DFT results

| Formula | Symmetry | System | Functional | Remark | Theoretical maximum bandgap in the neighbourhood of the Fermi energy [eV] |
|---|---|---|---|---|---|
| Ba3CaFe2O9 | P-3m1 | neutral Ca-on-Ba antisite (site 1 of 2), 30-atom cell | PBEsol+U | doubtful: the result may have an error that comes from the set-up or the analysis | 0.959 |